According to DFT (r2SCAN), hexagonal thulium monotelluride (TmTe) in P6_3/mmc has a ρ of 8.75 g/cc, an E_hull (compound itself excluded from the hull) of 8 meV atom⁻¹ and a total DOS at the Fermi energy of 0.61 per eV per atom.
According to DFT (r2SCAN), tetragonal MgCo2Be8Si in I-42d has a ρ of 3.81 g/cc, an E_hull (compound itself excluded from the hull) of 38 meV atom⁻¹ and an energy of cohesion of 4.03 eV atom⁻¹.
At the r2SCAN+rVV10 level, triclinic Au2SbO3 in P-1 shows a net magnetization of 0.00 Bohr magnetons per atom.
According to r2SCAN+U, tetragonal CrVO5 in P4/n has a ρ of 3.56 g/cc and an E_hull (compound itself excluded from the hull) of 77 meV atom⁻¹.
According to DFT (r2SCAN), FePdP in Pnma has a formation energy from the elements of -0.37 eV atom⁻¹.
According to r2SCAN+U+rVV10, monoclinic iron(III) tantalate (FeTaO4) in P2/c has a volume per atom of 10.9 A^3/atom.
At the DFT (r2SCAN) level, tetragonal Fe4Rh3Pd in P4/mmm shows a net magnetization of 2.09 Bohr magnetons per atom.
At the DFT (r2SCAN) level, orthorhombic W3Mn2B4 in Imm2 shows a volume per atom of 10.3 A^3/atom.
At the DFT (r2SCAN) level, MnFeIr in Imm2 shows a formation energy from the elements of -0.22 eV atom⁻¹.
At the DFT (r2SCAN) level, CrCoSi2 in P21 shows a largest atom-resolved magnetic moment of 0.75 μ_B, a magnetisation μ0M of 0.21 T, a Fermi-level spin polarization magnitude of 38 % and an E(lowest non-FM order) − E(FM) of 11 meV per magnetic atom.
According to hybrid DFT (HSE06), cubic Cs7Li5As28 in Fd-3m has a volume per atom of 41.5 A^3/atom.
According to DFT (r2SCAN), rhombohedral molybdenum sesquioxide (Mo2O3) in R-3c has a ρ of 7.62 g/cc, an E_hull (compound itself excluded from the hull) of 27 meV atom⁻¹, an energy of cohesion of 5.83 eV atom⁻¹ and a total DOS at the Fermi energy of 0.12 per eV per atom.
At the DFT (r2SCAN) level, monoclinic Y2CoTi2N5 in C2/c shows a ρ of 5.90 g/cc, an E_hull (compound itself excluded from the hull) of 40 meV atom⁻¹, an energy of cohesion of 6.18 eV atom⁻¹ and a total DOS at the Fermi energy of 0.06 per eV per atom.
According to PBEsol+DMFT at 600 K with U = 5.9 eV and a fixed double counting, rhombohedral Y2MgCo5Ni4 in R3m (u: 5.9, double counting: fixed, bands: pbesol, kelvin: 600) has a magnetic-ion character at the poorer band edge in DMFT, set to 0 if gapless or if a wide band determines the gap of 0.00 %.
According to DFT (r2SCAN), tetragonal Nb4Cr3Cu3 in P4/nmm has a volume per atom of 14.6 A^3/atom.
At the DFT (PBEsol) level, tetragonal Co2Ti4N3 in P4/mmm shows a ρ of 6.34 g/cc, an E_hull (compound itself excluded from the hull) of 42 meV atom⁻¹ and a total DOS at the Fermi energy of 0.50 per eV per atom.
At the GW (G0W0 from r2SCAN) level, Cs5ZrTiF13 in P3m1 (start: r²SCAN) shows a computed energy band gap of 7.42 eV.
According to DFT (r2SCAN), Hf4Ir3Cu in Pm has a ρ of 15.92 g/cc, an E_hull (compound itself excluded from the hull) of 23 meV atom⁻¹, an energy of cohesion of 7.17 eV atom⁻¹ and a total DOS at the Fermi energy of 0.56 per eV per atom.
At the r2SCAN+rVV10 level, PbAu2O5 in C2/c shows a volume per atom of 13.4 A^3/atom.
At the r2SCAN+rVV10 level, tetragonal SrCrSb in P4/nmm shows a largest atom-resolved magnetic moment of 3.92 μ_B, a magnetisation μ0M of 0.00 T and an E(lowest non-FM order) − E(FM) of -341 meV per magnetic atom.
At the DFT (r2SCAN) level, monoclinic Fe6CoRh4Ga in P2/m shows a volume per atom of 12.9 A^3/atom.
At the r2SCAN+U level, orthorhombic NiFe10O16 in C222_1 shows a largest atom-resolved magnetic moment of 3.95 μ_B, a magnetisation μ0M of 0.48 T and an E(lowest non-FM order) − E(FM) of -255 meV per magnetic atom.
At the r2SCAN+U+rVV10 level, CrSn2O6 in P21/c shows a ρ of 6.40 g/cc and an E_hull (compound itself excluded from the hull) of 54 meV atom⁻¹.
At the r2SCAN+rVV10 level, BiSbS3 in R3m shows a ρ of 5.61 g/cc, an E_hull (compound itself excluded from the hull) of 60 meV atom⁻¹ and an energy of cohesion of 3.24 eV atom⁻¹.
At the DFT (r2SCAN) level, tetragonal TaRu16Si15 in P4/mmm shows an elastic shear modulus of 108 GPa and a Young modulus of 287 GPa.
At the DFT (r2SCAN) level, orthorhombic Y2PdO4 in Pbca (spin-unpolarized) shows a volume per atom of 13.1 A^3/atom.
Experiment gives NaNbO3 (rhombic, Pbcm) a formation enthalpy of -2.747 eV/atom (298 K). According to DFT (r2SCAN), rhombohedral sodium niobium oxide (NaNbO3) in R3c has a formation energy from the elements of -2.74 eV atom⁻¹.
At the r2SCAN+U level, monoclinic FeOsO4 in C2/m shows a formation energy from the elements of -1.41 eV atom⁻¹.
At the r2SCAN+rVV10 level, monoclinic K12BiInSn4O18 in Cm shows an elastic shear modulus of 23 GPa and a Young modulus of 60 GPa.
According to DFT (r2SCAN), Sr3PbO in P63/mmc has an elastic shear modulus of 25 GPa and a Young modulus of 60 GPa.
According to r2SCAN+rVV10, monoclinic La2VTe4 in C2/m has a ρ of 6.57 g/cc, an E_hull (compound itself excluded from the hull) of 34 meV atom⁻¹, an energy of cohesion of 4.84 eV atom⁻¹ and a total DOS at the Fermi energy of 0.12 per eV per atom.
According to DFT (r2SCAN), a tetragonal FeV2O4(101) slab in I4_1/amd has a γ_surf of 1.35 J m⁻².